DFT results

With DFT-LDA, we obtain for tetragonal YSc2InN4 [P-42m] (remark: doubtful: it includes the strain energy of another functional's geometry) an energy of mixing from YSc3N4 and YIn3N4 in the P-43m structure of 0.780 meV/atom.